Within GLLB-SC, SnSi5C6 (space group P3m1) (biaxial ε∥ = +2.25%, (0001) plane) is found to have an electron band mass of 0.43 mₑ.
LuBiAl2O6 (space group R32) was studied in RPBE, where its electron band mass equals 0.41 mₑ.
W2Mo2Se3Te5 (space group P3m1) (+2% uniaxial strain along [0001], other dimensions held) was studied in rev-vdW-DF2, where its electron band mass equals 0.46 mₑ.
In2GaAl2P5 (space group Cm) was studied in mBJ (remark: doubtful), where its electron band mass equals 0.19 mₑ.
Within DFT (PBE), CsSnClI2 (space group Pmmm) (-1.5% strain applied along the [010] axis) is found to have an electron band mass of 0.81 mₑ.
InSc3Al2N6 (space group Cm) was studied in DFT (PBEsol), where its electron band mass equals 0.68 mₑ.
MgF2 (space group Pa-3) (at 20 GPa) was studied in DFT (PBE), where its electron band mass equals 0.52 mₑ.
Within DFT (r2SCAN), tetragonal lead titanate (+0.8% strain applied along the [110] axis) (remark: doubtful) is found to have an electron band mass of 0.92 mₑ.